Simulation summary

* Sr₅Zr₃F₂₂ (P2₁2₁2): DFT-r2SCAN (remark: signs depend on the cell's orientation) piezoelectric strain constant d14 -0.1 pC/N, piezoelectric strain constant d25 -3.0 pC/N, piezoelectric strain constant d36 1.8 pC/N